When In5AlAs6 in Pmm2 is calculated with optB88-vdW (remark: doubtful: it includes the strain energy of another functional's geometry), the energy of formation is -0.3 eV/atom.
We ran DFT-r2SCAN on Sr6ZrO8 in Fm-3m (+4.5% [111] uniaxial strain) and found that its lowest optical phonon at the zone centre (negative if imaginary) is 57.76 cm⁻¹, its mean electronic relative permittivity is 3.382, its long-wavelength refractive index (mean over directions) is 1.839 and its birefringence (extraordinary less ordinary index) is 0.021.
When CaCo2SiGe in Fmm2 is calculated with DFT-r2SCAN, the lattice constant a is 5.511 Å, the lattice constant b is 5.512 Å, the lattice constant c is 10.09 Å, the density is 5.603 g/cm³, the mean distance to the nearest neighbour is 2.417 Å and the mean distance from Ge to its 4 nearest neighbours is 2.322 Å.
We ran DFT-PBEsol on Zr2Ag3Ge in Pmm2 and found that its energy of formation is -0.2 eV/atom.